Calculated properties

r2SCAN gives an O atom (bonded to 2 In and 1 Ga at 1.85 to 2.11 Å) in amorphous In-Ga-Zn-O (In:Ga:Zn = 1:1:2) (quenched sample no. 7, free of defects) (remark: such values missed their lab check; a learned potential made the glass) a ¹⁷O quadrupole coupling C_Q (eQV_zz/h) of 5.29 MHz and an asymmetry parameter of the nuclear quadrupole interaction of 0.41.

LAK on r2SCAN geometries predicts that an O atom (bonded to 3 Ga; 2.51 Å from the defect) at an O vacancy with one H 3.6 Å away (charge -1; as H on metal; the missing O was bonded to 1 In and 2 Ga; the metals nearest to the vacant site are In at 1.5 Å, Ga at 1.7 Å, In at 2.5 Å, Ga at 3.0 Å and Ga at 3.3 Å) in amorphous oxide of In and Ga in the atomic ratio 1:2 (remark: such values missed their lab check; a learned potential made the glass; metals trap two of the electrons, and in HSE06 such forms are almost never as stable as charge +1) has a ¹⁷O quadrupole coupling C_Q (eQV_zz/h) of 4.60 MHz.

HSE06 on r2SCAN geometries gives an O atom (bonded to 2 Ga and 1 Zn; 2.41 Å from the defect) at an O vacancy (charge 0; the missing O was bonded to 2 Ga and 1 Zn; nearest metals Ga at 1.4 Å, Ga at 1.6 Å, Zn at 2.3 Å, Ga at 2.8 Å and Ga at 3.2 Å) in amorphous oxide of Ga and Zn in the atomic ratio 5:1 (remark: such values missed their lab check; a learned potential made the glass) a ¹⁷O quadrupole coupling C_Q (eQV_zz/h) of 5.98 MHz.

LAK on r2SCAN geometries gives an O atom (bonded to 4 In; 3.71 Å from the defect) at interstitial H (charge -1; as a hydroxyl; nearest metals Ga at 2.3 Å, In at 2.4 Å, In at 2.5 Å, In at 2.7 Å and In at 2.8 Å) in amorphous oxide of In and Ga in the atomic ratio 2:1 (remark: such values missed their lab check; a learned potential made the glass; it may ionize in a larger cell; metals trap two of the electrons, and in HSE06 such forms are almost never as stable as charge +1) a ¹⁷O quadrupole coupling C_Q (eQV_zz/h) of 1.55 MHz.